tetragonal Pt-Be compound PtBe in P4/mmm, tetragonal was studied in PBEsol, where its D_calc equals 15.10 g cm⁻³ and its DOS(E_F) equals 0.21 per eV per atom.

In experiments on CaZrO3 (Pnma), the density is 4.621 g/cm³ (perovskite type, X-ray cell volume). orthorhombic CaZrO₃ was studied in r2SCAN, where its D_calc equals 4.62 g cm⁻³, its energy above the convex hull of competing phases equals -20 meV/atom and its E_coh per atom equals 6.85 eV/atom.

Within r2SCAN, tetragonal Nb-Pd compound Nb₂Pd in I4/mmm, tetragonal is found to have a D_calc of 9.39 g cm⁻³, an energy above the convex hull of competing phases of 234 meV/atom, an E_coh per atom of 5.67 eV/atom and a DOS(E_F) of 1.36 per eV per atom.

Within r2SCAN, hexagonal NaTaS₂ (sodium tantalum sulfide) in P6₃mc, hexagonal is found to have a D_calc of 6.27 g cm⁻³ and an E_coh per atom of 5.09 eV/atom.

Within r2SCAN+rVV10, orthorhombic WS₄ (tungsten sulfide) in Pmmm, orthorhombic is found to have a D_calc of 3.40 g cm⁻³, an energy above the convex hull of competing phases of 543 meV/atom and an E_coh per atom of 4.15 eV/atom.

Within r2SCAN, hexagonal Li₂Sm₂CuAs₃ (lithium samarium copper arsenide) in P6₃mc, hexagonal is found to have a D_calc of 6.01 g cm⁻³ and an energy above the convex hull of competing phases of 25 meV/atom.

cubic Er₂Pd₆B (erbium palladium boride) in Fm3̄m, cubic was studied in r2SCAN, where its D_calc equals 11.43 g cm⁻³, its energy above the convex hull of competing phases equals 6 meV/atom and its DOS(E_F) equals 1.04 per eV per atom.

Rb2Po2O5 in Ima2 was studied in r2SCAN, where its D_calc equals 5.95 g cm⁻³, its energy above the convex hull of competing phases equals 73 meV/atom and its E_coh per atom equals 3.50 eV/atom.